{"compound": "Rh2O3(III)-type indium oxide", "system": "neutral missing oxygen atom, Wyckoff 8c, x = 0.21, y = 0.52, z = 0.88, oxygen-rich", "method": "r²SCAN", "defect formation energy [eV]": 3.93}
{"compound": "Cs3Tb2DyS6", "space_group": "C2/m", "system": "Dy vacancy", "method": "r2SCAN+rVV10 with HSE06 band edges", "remark": "further charges may be stable", "E_ZPL (electron capture, initial charge +1) [eV]": 1.50, "structural relaxation energy after a defect of charge +1 captures an electron [eV]": 1.40, "mean phonon energy ħω for electron capture at q = +1 [meV]": 19, "lower limit of the Huang-Rhys parameter for electron capture at q = +1": 72.9, "classical barrier for electron capture by multiphonon emission at a center of charge +1 [eV]": 0.00}
{"compound": "calcium bismuth chromium oxide (CaBiCr2O8)", "space_group": "No. 119", "system": "(101) face, terminated by Bi over 2 O", "method": "r²SCAN", "WF [eV]": 3.90}
{"compound": "magnesium titanium oxide (MgTi14O25)", "space_group": "No. 15", "system": "(001) face, terminated by 5 O over Ti5O5, from the bulk band edges", "method": "r2SCAN+U", "ionization potential (IP) [eV]": 4.48}
{"compound": "strontium copper antimonide (SrCuSb)", "space_group": "No. 194", "system": "missing strontium atom", "method": "r2SCAN+rVV10 with HSE06 band edges", "acceptor ionization energy (1-/0) [eV]": 0.01, "(1-/0) charge transition level below the CBM [eV]": 0.40, "(2-/1-) charge transition level above the VBM [eV]": 0.03, "(2-/1-) charge transition level below the CBM [eV]": 0.37}
{"compound": "TbRhZn", "space_group": "Pnma", "system": "dilute Al solute", "method": "r²SCAN", "remark": "it replaces Zn", "enthalpy of dissolution per solute atom at saturation [eV]": 0.01, "volume difference relative to the pure host [Å³ per solute atom]": 1.5}
{"compound": "ZnBa2Si2O7", "space_group": "No. 15", "system": "silicon-on-zinc antisite, in the growth limit that most favours this defect", "method": "r2SCAN with HSE06 band edges", "remark": "further charges may be stable", "defect formation energy at mid-gap [eV]": 0.02}
{"compound": "Li4CaB10O16(OH)4", "space_group": "Pnc2", "system": "Mg on Li's site, site 4c at 0.32 0.55 0.19, in the growth that favours it most", "method": "r2SCAN with HSE06 band edges", "defect formation energy of the +1 charge state for EF at the valence band edge [eV]": -2.46, "defect formation energy of the -1 charge state for EF at the valence band edge [eV]": 6.62}